Within r2SCAN, Hf3MnIr2 (P4/mmm) is found to have an unscreened Drude plasma energy of 5.18 eV, a smallest principal Drude plasma energy ħω_p of 3.25 eV, a lowest plasmon frequency of 15.91 eV, a solar absorptance of an opaque sample of 45 %, a fraction of daylight transmitted by a 10-nm-thick film of 23 % and a hyperbolic bandwidth of 0.00 eV.
orthorhombic Au₄Ga₄Sn₃ (Immm) was studied in r2SCAN, where its unscreened Drude plasma energy equals 6.53 eV, its smallest principal Drude plasma energy ħω_p equals 5.42 eV, its lowest plasmon frequency equals 13.17 eV, its plasmonic quality factor −ε1/ε2 at 633 nm equals 1.1, its solar absorptance of an opaque sample equals 20 % and its fraction of daylight transmitted by a 10-nm-thick film equals 13 %.
monoclinic Dy₂Mo₃Si₄ (P2₁/c) was studied in r2SCAN, where its unscreened Drude plasma energy equals 1.62 eV, its smallest principal Drude plasma energy ħω_p equals 1.51 eV, its lowest plasmon frequency equals 18.87 eV, its solar absorptance of an opaque sample equals 48 %, its fraction of daylight transmitted by a 10-nm-thick film equals 23 % and its hyperbolic bandwidth equals 0.00 eV.
tetragonal HfFePt₂ (P4/mmm) was studied in r2SCAN, where its unscreened Drude plasma energy equals 4.11 eV, its smallest principal Drude plasma energy ħω_p equals 3.78 eV, its lowest plasmon frequency equals 14.29 eV, its solar absorptance of an opaque sample equals 45 %, its fraction of daylight transmitted by a 10-nm-thick film equals 16 % and its hyperbolic bandwidth equals 0.00 eV.
NbCuZnAl (Pmmm) was studied in r2SCAN, where its unscreened Drude plasma energy equals 4.43 eV, its smallest principal Drude plasma energy ħω_p equals 3.94 eV, its lowest plasmon frequency equals 16.82 eV, its solar absorptance of an opaque sample equals 51 %, its fraction of daylight transmitted by a 10-nm-thick film equals 33 % and its hyperbolic bandwidth equals 0.00 eV.
orthorhombic MgPd₅Au₆ (Immm) was studied in r2SCAN, where its unscreened Drude plasma energy equals 5.53 eV, its smallest principal Drude plasma energy ħω_p equals 5.09 eV, its plasmonic quality factor −ε1/ε2 at 633 nm equals 0.42, its solar absorptance of an opaque sample equals 35 %, its fraction of daylight transmitted by a 10-nm-thick film equals 29 % and its hyperbolic bandwidth equals 0.00 eV.
Within r2SCAN, trigonal YMgNi₂Ga₂ (P-3m1) is found to have an unscreened Drude plasma energy of 5.15 eV, a smallest principal Drude plasma energy ħω_p of 3.52 eV, a lowest plasmon frequency of 14.14 eV, a plasmonic quality factor −ε1/ε2 at 633 nm of 0.61, a solar absorptance of an opaque sample of 37 % and a fraction of daylight transmitted by a 10-nm-thick film of 38 %.
tetragonal ScMg₂Sb (P4/mmm) was studied in r2SCAN, where its unscreened Drude plasma energy equals 4.18 eV, its lowest plasmon frequency equals 13.89 eV, its solar absorptance of an opaque sample equals 44 %, its fraction of daylight transmitted by a 10-nm-thick film equals 30 % and its average interband ε₂ between 800 and 2500 nm equals 26.
orthorhombic SrMgAgZn₂ (Imm2) was studied in r2SCAN, where its unscreened Drude plasma energy equals 5.98 eV, its smallest principal Drude plasma energy ħω_p equals 5.57 eV, its lowest plasmon frequency equals 9.70 eV, its plasmonic quality factor −ε1/ε2 at 633 nm equals 2.6, its solar absorptance of an opaque sample equals 23 % and its fraction of daylight transmitted by a 10-nm-thick film equals 44 %.
Within r2SCAN, La2MgRh3Sb4 (P-4m2) is found to have an unscreened Drude plasma energy of 3.68 eV, a smallest principal Drude plasma energy ħω_p of 2.41 eV, a lowest plasmon frequency of 14.84 eV, a solar absorptance of an opaque sample of 50 %, a fraction of daylight transmitted by a 10-nm-thick film of 33 % and a hyperbolic bandwidth of 0.00 eV.
orthorhombic Y₂Se₅ (Cmcm) was studied in r2SCAN+rVV10, where its unscreened Drude plasma energy equals 6.24 eV, its smallest principal Drude plasma energy ħω_p equals 0.07 eV, its lowest plasmon frequency equals 2.75 eV, its optical transparency window width ΔE above the plasmon equals 0.00 eV, its plasmonic quality factor −ε1/ε2 at 633 nm equals 1.8 and its solar absorptance of an opaque sample equals 40 %.
Within r2SCAN, rhombohedral Sc₃RhPt₃ (R-3) is found to have an unscreened Drude plasma energy of 3.35 eV, a smallest principal Drude plasma energy ħω_p of 2.89 eV, a lowest plasmon frequency of 12.16 eV, a plasmonic quality factor −ε1/ε2 at 633 nm of 0.19, a solar absorptance of an opaque sample of 41 % and a fraction of daylight transmitted by a 10-nm-thick film of 29 %.